crystal & case & theory & remark & energy change on moving the solute from a substitutional site in bulk NiAl to the most stable segregation site [eV] \\
\hline
P_Al substitutional defect at the Σ7 (321)[-111] symmetric tilt GB in NiAl (CsCl type) & one segregated atom for every 0.92 nm² of boundary & GGA-PBEsol & not checked against measurements & -0.93 \\